Simulation summary

InGaZnO₄ (amorphous, low density, 5.53 g/cm³), O atom (of a hydroxyl; neighbours Ga at 1.91 Å (which has 4 O), In at 2.08 Å (5 O); H at 0.989 Å; 0.99 Å from the defect) at interstitial H (charge +1; as a hydroxyl; nearest metals Ga at 2.4 Å, Ga at 2.5 Å, In at 2.7 Å, Ga at 2.8 Å and In at 3.5 Å) / LAK on r2SCAN geometries (remark: such values missed their lab check; a learned potential made the glass) / ¹⁷O quadrupolar coupling constant C_Q 6.20 MHz / quadrupole asymmetry parameter η 0.72